Simulation summary

formula; case; theory; remark; result
Sb-for-Ti substitution at one site 0.2 Å below the TiN(100) surface; Sb displaced from the lattice site after relaxation; BEEF-vdW on rescaled rev-vdW-DF2 geometries; the same calculation in rev-vdW-DF2 missed its lab check on pure metals; "substitution energy (Sb taken from gaseous SbH3 minus 3/2 H2, Ti returned to solid Ti) 2.81 eV; segregation energy (from the like site 4.2 Å deep, negative if this site is favored) -3.72 eV"
Zr in place of one Ru atom 2.3 Å below the stepped Ru(10-15) surface; -; RPBE on rescaled rev-vdW-DF2 geometries; the same calculation in rev-vdW-DF2 missed its lab check on pure metals; "substitution energy (Zr taken from solid Zr, Ru returned to solid Ru) -0.79 eV; segregation energy (from the like site 3.9 Å deep, negative if this site is favored) -0.20 eV"